zinc-blende CdTe [F-43m], Mg on Cd's site by r2SCAN+rVV10 → Bader charge on Mg for defect charge state q = 0 1.60 e